First-principles data

With r2SCAN, we obtain for KAg3Mn(CN)6 (P312) an ω_max of 2212 1/cm, a DOS-weighted average phonon frequency ω_av of 442 1/cm, a Debye temperature from the mean phonon frequency of 848 K, a maximum phonon gap width Δω_max of 1746 1/cm, a zero-point energy of 82.2 meV/atom and a c_V(298 K) of 0.586 J g⁻¹ K⁻¹.
With r2SCAN+rVV10, we obtain for Ba3AlAs3 (Cmce) (at 300 K) a 50% quantile of the κ_L-weighted phonon frequency distribution for a 100 nm grain size of 32 1/cm and a 90% quantile of the κ_L-weighted phonon frequency distribution for a 100 nm grain size of 84 1/cm.